Mg7Au2In (space group P4/mmm) by r2SCAN+rVV10 => net magnetic moment 0.00 μB/atom